Calculated properties

According to harmonic transition-state theory on r2SCAN+rVV10//rev-vdW-DF2, the reaction PH* → H* + P* on Ru(0001) (remark: the same calculation in rev-vdW-DF2 missed its lab check on barriers) has a log10 of the forward rate constant in s⁻¹ (200 °C) of 11.9, a log10 of the forward rate constant in s⁻¹ (300 °C) of 12.1, a log10 of the forward rate constant in s⁻¹ (400 °C) of 12.3 and a log10 of the backward rate constant in s⁻¹ (300 °C, per site at unit coverages) of 6.4.
According to harmonic transition-state theory on RPBE//rev-vdW-DF2, the reaction SiF2* → SiF* + F* on Mo(110) precovered with 10.7 O per nm² (1.12 nm² cell) (remark: the layer rearranges into a higher form than its reference, and a lower one may exist; the layer has a lower arrangement that the search missed) has a log10 of the forward rate constant in s⁻¹ (200 °C) of 2.6, a log10 of the forward rate constant in s⁻¹ (300 °C) of 4.3 and a log10 of the forward rate constant in s⁻¹ (400 °C) of 5.6.